At the DFT-r2SCAN level, the (C(O)–C(O)) defect complex in HfZrO4 in Pc (polar orthorhombic phase, Hf and Zr in alternate (001) planes, charge +4, at a 4-fold site of O, C1 symmetry, local vibrational mode: the 2nd highest of 4) (remark: its lab check passed, but had no case like this; the structure may be metastable in r2SCAN) shows an isotope shift of the harmonic wavenumber (¹³C in place of ¹²C at both of the defect's C) of -32.1 cm-1.
At the level of a mean-field microkinetic model on r2SCAN+rVV10//rev-vdW-DF2 (worse than guessing on published processes), thermal atomic layer deposition of W on W(110) from WF6 and CH3CH(CH3)OH, with WF6 dosed first (doses: 10 Pa for 2 s then 100 Pa for 10 s, with 5 s purges) (remark: this model missed its lab check; no growth of W; that may be false, as this functional puts deposition too far uphill) shows a net W growth per cycle (100 °C) of 0.00 atoms/nm².
According to PBEsol + non-self-consistent spin-orbit coupling on rescaled r2SCAN geometries, a free-standing 0.69 nm thick (100) film of NbAs in I41md (4 atomic layers, with 2.4 Cl atoms/nm² adsorbed in an ordered layer on the top face) (remark: a slightly lower magnetic state may exist) has a density of states at the Fermi level (per atom of the conductor) of 0.717 states/(eV atom).
At the RPBE ΔSCF on r2SCAN+rVV10 geometries level, a C atom (in C2H6N; bonded to 3 H and N; one of 2 alike) of the adsorbed product of the step Ti(NMe2)4 → Ti(NMe2)3* + NMe2* on bare Cu(100) (coverage 0.99 per nm²) (remark: not checked against measurements; the product may have lower forms) shows a core-level C 1s binding-energy shift (relative to C bonded to 3 H and N in gaseous Ti(NMe2)4, a mean over 8 such atoms, after adding the adsorbate-free surface's work function) of -1.15 eV.
According to DFT-r2SCAN, WSi2 in I4/mmm (C11b-type structure, tensile axis [111], uniaxial stress state) (remark: past the first instability in r2SCAN) has a transverse strain (perpendicular to the load and to [1-10], at 19.7% tensile strain) of -2.2 % and a transverse strain (perpendicular to the load and to [1-10], at 20% tensile strain) of -2.2 %.
According to DFT-r2SCAN, Hf(In) in InAlP2 in P-4m2 has a distance from the Hf atom to its nearest neighbour, P (charge +1) of 2.52 Å, a displacement of the Hf atom from the lattice site (charge +1) of 0.02 Å, a distance from the Hf atom to its nearest neighbour, P (charge 0) of 2.50 Å and a displacement of the Hf atom from the lattice site (charge 0) of 0.03 Å.
According to DFT-r2SCAN, a freestanding 0.57-nm-thick (110)-oriented thin film of CuAl2 in I4/mcm (5 atomic planes, both surfaces truncated at the Al plane 1.35 Å above the next Al plane, ordered array of 4.9 Cl adatoms per nm² on the upper surface, current in the [001] direction at 300 K) (remark: not checked against measurements) has a ballistic conductance per width (Fermi level shifted by +0.2 eV) of 3.03 G₀/nm.
According to HSE06 on r2SCAN+rVV10 geometries, (Zn, Sn) co-doped layered hexagonal AlN with 4.17% Zn and 4.17% Sn on the cation sites, layers held flat (σ = 0, single SQS configuration, Al44Zn2Sn2N48) (remark: not checked against measurements) has a highest filled level relative to the wurtzite phase's (aligned at the anions) of 0.88 eV and a lowest empty level relative to the wurtzite phase's (aligned at the anions) of 0.38 eV.
According to ωB97X-D3(BJ), the product complex of the gas-phase ligand exchange RhCl(PF3)2 + SiH(CH3)3 → RhH(PF3)2 + SiCl(CH3)3 (singlet) has a Rh-Cl distance (bond that the reaction breaks) of 2.45 Å, a Rh-Cl Mayer bond order (bond that the reaction breaks) of 0.39, a Si-H distance (bond that the reaction breaks) of 3.17 Å, a Si-H Mayer bond order (bond that the reaction breaks) of 0.00, a Rh-H distance (bond that the reaction forms) of 1.63 Å and a Rh-H Mayer bond order (bond that the reaction forms) of 0.73.
At the r2SCAN+rVV10 level, perovskite BaZrO3 with 1 Ba for Zr and 1 O vacancy in 8 formula units (lowest arrangement found, stress-free, space group P1, pseudocubic axes a ≤ b ≤ c) (remark: not checked against measurements) shows a lattice constant a of 4.194 Å, a lattice constant b of 4.238 Å, a lattice constant c of 4.240 Å, a volume per formula unit of 75.38 Å³, a mean bond angle at the anions that join octahedra of 167.7 degrees and a largest deviation of a cell angle from 90° of 0.2 degrees.
According to DD-PBE0 on r2SCAN geometries, an interstitial Sc in p-OSG (SiCOH), CH3/Si = 2/3 (charge q = +2, EF − E_VBM = Eg/2, mean of the per-cell minimum-energy sites) (remark: not checked against measurements; the glass is a bond-switching model) has a solution energy (against a free Sc atom) of -4.33 eV.
According to RPBE//rev-vdW-DF2, CH3N(CH3)CH2C(CH3)O adsorbate on Ni2Al3(10-11), Al-terminated (remark: the same calculation in rev-vdW-DF2 missed its lab check) has an adsorption energy (negative if bound) of -1.73 eV and a formation energy (against CH4(g), H2O(g), NH3(g) and H2(g)) of 4.64 eV.